First-principles data

When the reactant complex of the gas-phase abstraction Ru(cymene)(tmm) + CH3 → Ru(cyclo[C(CH(CH3)2)CHCHC(CH2)CHCH])(tmm) + CH4 (doublet; cymene: p-cymene, tmm: trimethylenemethane) is calculated with ωB97X-D3(BJ), the C-H distance (bond that the reaction breaks) is 1.10 Å, the C-H Mayer bond order (bond that the reaction breaks) is 0.96, the C-H distance (bond that the reaction forms) is 4.53 Å and the C-H Mayer bond order (bond that the reaction forms) is 0.00.